{"formula": "Re", "sg": "P6₃/mmc, hexagonal", "case": "tensile loading in the [101̄0] direction, uniaxial stress state", "xc": "r2SCAN meta-GGA", "remark": "in r2SCAN the structure is unstable, or nearly so, even before it's strained", "spacing of the Re-Re neighbours stretched most by the load at 12.5% strain in tension [Å]": 3.001, "spacing of the Re-Re neighbours stretched most by the load at 15% strain in tension [Å]": 3.053, "spacing of the Re-Re neighbours stretched most by the load at 17.5% strain in tension [Å]": 3.105, "spacing of the Re-Re neighbours stretched most by the load at 20% strain in tension [Å]": 3.159, "spacing of the Re-Re neighbours stretched most by the load at 22.5% strain in tension [Å]": 3.213, "spacing of the Re-Re neighbours stretched most by the load at 25% strain in tension [Å]": 3.268}